Compound & System & Method & Remark & Activation energy [eV] & Activation barrier for the reverse reaction, starting from the adsorbed products [eV] & Maximum rise in energy from any state to a later one on the full reaction and desorption profile [eV] \\
\hline
SiO2 (amorphous, OH coverage 4.1 nm⁻²) & reaction O-H* + O-Sn(OMe)3* → (O)2Sn(OMe)2* + MeOH (later ligand exchange; following O-H* + Sn(OMe)4 → O-Sn(OMe)3* + MeOH; the grafted Sn is bonded to one O and one OH of the surface), cell area 1.45 nm² & HSE06-D3(BJ)//r2SCAN+rVV10 with a CCSD(T) cluster correction & r2SCAN+rVV10 missed its lab check on barriers; one patch of a glass that a learned potential made & 0.67 & 0.74 & 0.79 \\